| compound | symmetry | theory | remark | result |
|---|---|---|---|---|
| Ba2Mn2P2N | C2/m | r2SCAN | - | mean combined spin moment of each Mn atom and the polarization it induces 3.67 Bohr magnetons |
| Cs<sub>3</sub>TlCd<sub>2</sub>Br<sub>8</sub> | No. 164 | r²SCAN+rVV10 | - | energy above the convex hull 76 meV per atom; cohesive energy 2.80 eV per atom; crystallographic density D<sub>x</sub> 4.31 g/cm^3; formation energy with SOC -1.410 eV per atom |
| Hf<sub>3</sub>Pd<sub>12</sub>Au | No. 123 | r2SCAN | - | reflectivity at 450 nm 62 %; reflectivity at 550 nm 61 %; reflectivity at 633 nm 55 %; reflectivity at 650 nm 53 % |
| La<sub>5</sub>RhGa<sub>2</sub> | No. 55 | r2SCAN | - | ω<sub>p</sub> 1.89 eV; root mean square (RMS) electron velocity on the Fermi surface 2.16 ×10⁵ m/s; electrical resistivity times electron MFP 31.6 ×10⁻¹⁶ Ω m²; ω<sub>p</sub>,min 1.79 eV; maximum plasma frequency 2.02 eV; ρ<sub>0λ</sub> along the best axis 29.5 ×10⁻¹⁶ Ω m² |
| La<sub>2</sub>Y<sub>2</sub>Ge<sub>2</sub>N | No. 139 | r2SCAN | - | n(Ge 4s) per atom summed over filled states 1.4; normalized first moment of the occupied Ge 4s projected density of states about E<sub>F</sub> -8.15 eV; n(Ge 4p) per atom summed over filled states 3.2; normalized first moment of the occupied Ge 4p projected density of states about E<sub>F</sub> -1.91 eV; n(N 2p) per atom summed over filled states 4.1; normalized first moment of the occupied N 2p projected density of states about E<sub>F</sub> -3.64 eV |
| FeNi<sub>2</sub>Pt | No. 123 | r2SCAN | - | ε<sub>2</sub>^inter(3 eV) 14; ε<sub>2</sub>^inter(5 eV) 6.1 |
| Ag<sub>3</sub>As (silver arsenide) | No. 221 | r2SCAN | - | mean Bader basin volume V<sub>Bader</sub> of Ag 16.9 Å^3; mean Bader basin volume V<sub>Bader</sub> of As 19.7 Å^3 |
| Mg<sub>2</sub>NiRuSb<sub>2</sub> | No. 72 | r2SCAN | - | V/N 18.9 Å³/atom |
| MgPdPt<sub>4</sub> | No. 11 | r2SCAN | - | ⟨ε<sub>2</sub>^inter⟩ (800–2500 nm) 62 |
| FrRbHgF<sub>4</sub> | No. 107 | r2SCAN | - | m<sub>e</sub>* 0.58 m₀ |
| AlTa2Te4 | P21/c | r²SCAN+rVV10 | - | shear modulus μ 26.9 GPa; Young's modulus 66.1 GPa; Poisson's ratio σ 0.23; crystallographic density D<sub>x</sub> 8.07 g/cm^3; modulus of hydrostatic compression 30.1 GPa; A<sub>U</sub> 6.5 |
| RbInUCl6 | P-31c | r²SCAN+U | - | net magnetic moment μ 0.22 μB/atom |
| Ta<sub>5</sub>Al | No. 65 | r2SCAN | metallic, and in good metals electrons carry most of the heat | Pugh's ratio B/G 3.01; longitudinal sound velocity v<sub>L</sub> 4.32 km s⁻¹; transverse elastic wave velocity v<sub>t</sub> 2.07 km s⁻¹; average sound velocity 2.33 km s⁻¹; Debye temperature θ<sub>D</sub> 267 K; glass limit of κ<sub>lat</sub> 0.70 W/mK |
| HfNbFe<sub>2</sub> | No. 225 | r2SCAN | - | calculated band gap in the presence of spin-orbit coupling 0.00 eV |
| YV<sub>2</sub>B<sub>6</sub> | No. 191 | r2SCAN | - | average QTAIM charge of Y 1.57 e; average QTAIM charge of V 1.27 e; average QTAIM charge of B -0.69 e |
| YScRh | No. 11 | r2SCAN | - | first-neighbor distance r(Sc–Rh) 2.60 Å; first-neighbor distance r(Y–Rh) 2.83 Å |